Computed values

Crystal, Symmetry, Method, Nearest neighbours (Pd–Cu) [Å], Nearest neighbours (Pd–Sn) [Å]
orthorhombic SnCu5Pd6, Cmmm, r2SCAN meta-GGA, 2.58, 2.65